When the reaction O-H* + Hf(OtBu)4 → O-Hf(OtBu)3* + tBuOH (Hf(OtBu)4 = tetrakis(tert-butoxo)hafnium) at a full inhibitor layer of bis(dimethylamino)dimethylsilane (bound by SiMe2(NMe2)2 + H* → SiC4H12N* + C2H7N; 1.7 per nm²), less one molecule per cell, on amorphous HfO2 surface with an OH density of 6.7 nm⁻² (1.19 nm² supercell) is calculated with r2SCAN+rVV10 (remark: one patch of a glass that a learned potential made), the Bader charge on the reacting H atom in the transition state is 0.63 e and the Bader charge on the reacting Hf atom in the transition state is 2.71 e.
When the reaction Si-N + HF → Si-F + H-N of one molecule with one Si-N bond in amorphous Si3N4 (lowest found in a search over such bonds) is calculated with r2SCAN on r2SCAN+rVV10 geometries (remark: the same calculation in r2SCAN+rVV10 missed its lab check on reaction energies; a learned potential made the glass; the attacked bond doesn't fully break), the reaction energy relative to the gas-phase molecule and the pristine glass (negative = exothermic) is -1.86 eV.
When CCHCHC(CH)CHC* dissociation to CCHCHC(C)CHC* + H* at the (0001) surface of ruthenium is calculated with harmonic transition-state theory on r2SCAN+rVV10//rev-vdW-DF2 (remark: the same calculation in rev-vdW-DF2 missed its lab check on barriers), the log₁₀ of the forward rate constant kf (s⁻¹) at 200 °C is 10.1, the log₁₀ of the forward rate constant kf (s⁻¹) at 300 °C is 10.7, the log₁₀ of the forward rate constant kf (s⁻¹) at 400 °C is 11.2 and the base-10 logarithm of the per-site reverse rate constant in s⁻¹ at 300 °C and unit coverages is 7.7.
When interstitial P in zinc-blende GaP (F-43m) (charge 0, spin 1/2, about Cs symmetry, nucleus: Ga with 4 P at 2.36 to 2.37 Å, 5.42 Å from the atom with the most spin, mean of 2 alike) is calculated with PBEsol on HSE06 geometries (remark: the isotropic part lacks core polarization), the gallium-69 contact hyperfine constant is 25.7 MHz and the anisotropic part (A∥ − a_iso)/2 of the ⁶⁹Ga hyperfine interaction is 3.06 MHz.
We ran transition-state theory on rev-vdW-DF2//r2SCAN+rVV10 on the reaction O-H* + Hf(MeCp)2Me(OMe) → O-Hf(MeCp)2Me* + MeOH (Hf(MeCp)2Me(OMe) = methoxo(methyl)bis(methylcyclopentadienyl)hafnium) at a full inhibitor layer of (dimethylamino)trimethylsilane (bound by SiMe3(NMe2) + H* → SiC3H9* + C2H7N; 2.8 per nm²) on amorphous SiO2 with 4.1 OH per nm² (1.45 nm² cell, gas at 10 Pa) (remark: not checked against measurements; a higher saddle may lie on the way; one patch of a glass that a learned potential made; the slab has a lower form; with estimated vibrations) and found that its activation energy of the reaction from the adsorbed state, from the local Arrhenius slope at 250 °C is 3.27 eV, its log10 of the rate constant from the adsorbed state in s⁻¹ at 250 °C is -21.4 and its base-10 logarithm of the reactive sticking coefficient, 250 °C is -35.2.
When the reaction Si-O + H2O → Si-OH + H-O of one molecule with one Si-O bond in amorphous silicon oxycarbide with 9% C and no H (modelled as Si42C10O64) (at one 1.61 Å bond picked as typical, with the attacked Si bonded to 4 O, and the leaving O to 2 Si at an angle of 129° to the bond, in the product) is calculated with r2SCAN+rVV10 (remark: the glass is a bond-switching model; the attacked bond doesn't fully break), the attacked-Si Bader charge is 3.27 e, the Bader charge on the leaving O atom is -1.53 e, the Bader charge on the O atom of the molecule is -1.45 e and the Bader charge on the transferred H atom is 0.69 e.
When the H/Pt(111) penetration TS (2.1 H/nm², most stable subsurface site at depth ≤ 2.15 Å ↔ most stable site at depth 2.15–4.3 Å) is calculated with rev-vdW-DF2, the maximum relaxation distance of any host atom is 0.12 Å and the E_strain(host) is 0.28 eV.
We ran r²SCAN on L12 TiPt3 (Pm-3m) (r²SCAN geometry) and found that its mean Fermi velocity vF is 4.83 ×10⁵ m/s.
When the reaction BuSH → SBu* + H* (by S-H scission; BuSH = butanethiol) on Cu(110) (clean surface) (1.08 nm² supercell) is calculated with optB88-vdW//r2SCAN+rVV10 (remark: not checked against measurements), the reaction energy from the separated reactants to the adsorbed products, with the surface annealed is -1.79 eV.
When pseudomorphic Ir on Mo(100) is calculated with rev-vdW-DF2 (remark: the same calculation in r2SCAN+rVV10 missed its lab check on wetting), the formation energy per atom of monolayer 1 relative to the unstrained bulk metal (negative = wetting) is -0.52 eV, the energy cost per atom of growing monolayer 2 from strain-free bulk metal is 0.79 eV, the energy cost per atom of growing monolayer 3 from strain-free bulk metal is 0.59 eV, the formation energy of the first monolayer per unit area, from the bulk metal and the bare substrate is -0.85 J/m², the Eb per atom at 1 ML vs. free atoms (positive = bound) is 8.23 eV and the subsurface burial energy of the first monolayer, per atom (negative if burial is favored) is 0.79 eV.
When the gas-phase reaction Zr(OMe)4 → ZrH(OMe)3 + HCHO is calculated with transition-state theory on ωB97M-V//PBE0-D3(BJ) (remark: not checked against measurements; the saddle lies below the separated products), the log10 of the first-order rate coefficient at the high-pressure limit, in s⁻¹, at 200 °C is -11.3, the log10 of the first-order rate coefficient at the high-pressure limit, in s⁻¹, at 300 °C is -6.8 and the log10 of the first-order rate coefficient at the high-pressure limit, in s⁻¹, at 400 °C is -3.6.
When Hf0.5Zr0.5O2:(Ba,Ta) in the polar Pca2₁ phase, on 6.25% and 12.5% of cation sites respectively (cell and ions relaxed to zero stress, single Hf13Zr13Ta4Ba2O64 SQS cell, single-domain state, 1 along the long axis, 3 along P measured from the fluorite phase) is calculated with r2SCAN+rVV10, the frozen-ion piezoelectric constant e33 is 0.62 C/m², the e33 − e33^(0), with e33^(0) the clamped-ion term is -2.11 C/m² and the clamped-ion elastic constant C33 is 419 GPa.
When the aqueous cleavage of the Si-C bond of SiF3-CH3 (a cluster model of a low-k organosilicate) by F⁻ (2 further explicit waters, etchant at 1 mol/L, an alternative to the lowest path found, associative path) is calculated with ωB97M-V/SMD//B3LYP-D4 (remark: this method missed its lab check; rough, as a constrained structure stands in for a saddle), the Gibbs free energy barrier at 25 °C (largest rise from the reactants or any preceding minimum) is 130.7 kJ mol⁻¹.
When bulk GaAs (F-43m) in which 1.56% of the gallium sites are occupied by silicon (impurity density 3.4×10²⁰ cm⁻³) (periodic dopants in charge state q = 0, undoped lattice parameters from r2SCAN, w/o SOC) is calculated with LAK on r2SCAN geometries (remark: not checked against measurements; the sampled k-points may miss some valleys), the penetration of the Fermi level into the conduction band is 0.507 eV.
When an O atom (bonded to 2 In and 1 Ga; to 3 In and 1 Ga without the defect; 2.03 Å from the defect) at an O vacancy (charge +2; the missing O was bonded to 2 In and 1 Ga; nearest metals Ga at 1.9 Å, In at 2.2 Å, In at 2.2 Å, In at 3.4 Å and In at 3.8 Å) in amorphous 3:1:1 indium-gallium-zinc oxide is calculated with r²SCAN (remark: not checked against measurements; a learned potential made the glass; includes a lasting rearrangement of the glass; without the cell's charged background, about 0.2 eV higher per unit of positive charge; with the core hole its sign may differ), the O 1s binding energy shift in the initial-state approximation, relative to the O mean in the pristine film is 0.43 eV and the initial-state ΔBE(O 1s) vs. the same atom without the defect is 0.52 eV.
When the reaction [C6H3N3]H* + RuO4 → [C6H3N3]ORuO2(OH)* at a full inhibitor layer of benzotriazole (bound by benzotriazole → C6H4N3* + ½ H2; 5.0 per nm²), less one molecule per cell, on clean (100)-oriented TiN surface (1.78 nm² slab cell, gas phase at 10 Pa) is calculated with transition-state theory on r2SCAN+rVV10 (remark: not checked against measurements; the adsorbed precursor is ionized, so this holds only at about one per cell; with estimated vibrations), the common logarithm of the net per-site reaction rate in s⁻¹ at 150 °C, competition from other reactions ignored is -4.4, the common logarithm of the net per-site reaction rate in s⁻¹ at 250 °C, competition from other reactions ignored is -3.5 and the common logarithm of the net per-site reaction rate in s⁻¹ at 350 °C, competition from other reactions ignored is -2.9.